Computed values

ωB97X-D3(BJ) gives gaseous TaCl4(SMe)⁺ (doublet, cation of: tetrachloro(methanethiolato)tantalum) a largest Cl-Ta-S angle of 179 degrees.